DFT results

Compound & System & Method & Remark & Quadrupole coupling C_Q of ¹⁷O [MHz] \\
\hline
amorphous InGaZnO4 of low density (5.24 g/cm³) & O atom (bonded to 2 In and 2 Ga; 3.38 Å from the defect) at interstitial H (charge -1; as a hydroxyl; nearest metals Zn at 2.7 Å, In at 2.7 Å, Ga at 3.0 Å, Ga at 3.1 Å and In at 3.2 Å) & LAK on r²SCAN geometries & such values missed their lab check; a learned potential made the glass; metals trap two of the electrons, and in HSE06 such forms are almost never as stable as charge +1; includes a lasting rearrangement of the glass & 3.09 \\